Calculated properties

the reaction RhCl(CO)2* → Rh(CO)2* + Cl* on Rh(111) precovered with 7.9 CO per nm², 1.01 nm² cell / rev-vdW-DF2 (remark: this method missed its lab check on clean surfaces' barriers; the barrier may be too high, as the path starts above the reactants' lowest state; the layer rearranges into a higher form than its reference, and a lower one may exist) / ΔEa,app (covered − clean), with gas-phase reference states 1.58 eV
the reaction NH3* → NH2* + H* on Ru(0001) precovered with 2.5 acac per nm², 1.59 nm² cell, acac: acetylacetonate / optB88-vdW//rev-vdW-DF2 (remark: the same calculation in rev-vdW-DF2 missed its lab check on clean surfaces' barriers; the barrier may be too high, as the path starts above the reactants' lowest state; the clean surface's cell may differ in width) / ΔEa,app (covered − clean), with gas-phase reference states 0.22 eV
reaction Ir(MeCp)(chd)* → Ir(cyclo[C(CH2)CHCHCHCH])(chd)* + H* on Ir(111) precovered with 3.7 NH per nm², 1.61 nm² cell, chd: 1,3-cyclohexadiene / rev-vdW-DF2 (remark: this method missed its lab check on clean surfaces' barriers; the search may have missed a lower arrangement of the layer; it binds differently on the clean surface) / ΔEa,app (covered − clean), with gas-phase reference states 0.74 eV
the reaction AlH3(N(CH3)3)* → AlH2(N(CH3)3)* + H* on Al/Ni-terminated NiAl(110) precovered with 2.4 acac per nm², 1.64 nm² cell, acac: acetylacetonate / rev-vdW-DF2 (remark: this method missed its lab check on clean surfaces' barriers; the clean surface's cell may differ in width) / ΔEa,app (covered − clean), with gas-phase reference states 0.30 eV
reaction MoH2Cp2* → MoH2(Cp)* + (Cp)* on Mo(110) precovered with 11.4 H per nm², lateral cell area: 1.75 nm² / rev-vdW-DF2 (remark: this method missed its lab check on clean surfaces' barriers; the clean surface was searched harder than the layer; the clean surface's value is doubtful) / ΔEa,app (covered − clean), with gas-phase reference states 0.92 eV
reaction CH* → C* + H* on Ni/Si-terminated NiSi(111) precovered with 7.8 Si per nm², lateral cell area: 1.16 nm² / RPBE//rev-vdW-DF2 / ΔEa,app (covered − clean), with gas-phase reference states 0.15 eV
reaction Cu(acac)2* → Cu(CH3C(O)CHC(CH2)O)(acac)* + H* on Al-terminated θ-CuAl2(001) precovered with 1.1 acac per nm², 1.83 nm² cell, acac: acetylacetonate / rev-vdW-DF2 (remark: this method missed its lab check on clean surfaces' barriers; the clean surface's value is doubtful) / ΔEa,app (covered − clean), with gas-phase reference states -0.42 eV
reaction Mo(C6H6)* → Mo(cyclo[CCHCHCHCHCH])* + H* on Si-terminated tetragonal MoSi2(112) precovered with 9.7 Si per nm², lateral cell area: 1.24 nm² / RPBE//rev-vdW-DF2 (remark: the layer has a lower arrangement that the search missed; the barrier may be far too high, as the path may not begin at the reactant's lowest pose; the surface itself rearranges; counts from the reactant's rearranged layer; the top may be too high, as its layer is in a higher form than the reactant's; the barrier may be too low, as DFT didn't follow the whole path; it binds differently on the clean surface) / ΔEa,app (covered − clean), with gas-phase reference states 0.07 eV
reaction Si2H6* + Br* → SiH3SiH2* + HBr* on Si-terminated C54-TiSi2(111) precovered with 8.8 Br per nm², lateral cell area: 1.36 nm² / optB88-vdW//rev-vdW-DF2 (remark: the same calculation in rev-vdW-DF2 missed its lab check on clean surfaces' barriers; the layer has a lower arrangement that the search missed; the barrier may be too high, as the path starts above the reactants' lowest state; the surface itself rearranges; the layer rearranges into a lower form than its reference; the search may have missed a lower arrangement of the layer; may include a further rebuilding of the surface; the layer is metastable; it binds differently on the clean surface) / ΔEa,app (covered − clean), with gas-phase reference states 1.44 eV